{"formula": "low-cristobalite SiO2(101) (single-silanol coverage: 4.9 nm⁻²)", "case": "band of the bend of OH bonded to Si (the highest in wavenumber of 3 such; one mode per cell) at the reacting site after the step O-H* + Si(nPr)(OMe)3 → O-Si(OMe)3* + C3H8, 1.6 nm² supercell", "xc": "r2SCAN+rVV10", "remark": "not checked against measurements; the product may have lower forms", "IR intensity per cell from the dynamic dipole normal to the surface [km/mol]": 9.9}
{"formula": "β-Si3N4(0001) surface terminated with 6.0 NH2 and 6.0 NH per nm²", "case": "band of the antisymmetric N-H stretch of NH2 bonded to Hf (2 modes per cell) at the reacting site after the step N-Hf(NH2)(NEtMe)2* + NH3 → N-Hf(NH2)2(NEtMe)* + HNEtMe (earlier: Hf(NEtMe)4 binds at N-H and loses NEtMe as HNEtMe, then NH3 replaces the grafted group's NEtMe with NH2, releasing HNEtMe), 1.5 nm² supercell", "xc": "rev-vdW-DF2", "remark": "not checked against measurements; the product may have lower forms", "IR intensity per cell from the dynamic dipole normal to the surface [km/mol]": 0.8}
{"formula": "bare Si(001)-2×1", "case": "band of the Ge-H stretch of GeH3 bonded to Si (the higher in wavenumber of 2 such; one mode per cell) at the reacting site after the step GeH4(g) → GeH3* + H* (at the two atoms of one dimer (bare Si and bare Sn)), 2.4 nm² supercell", "xc": "PBEsol", "remark": "not checked against measurements; the product may have lower forms", "IR intensity per cell from the dynamic dipole normal to the surface [km/mol]": 31}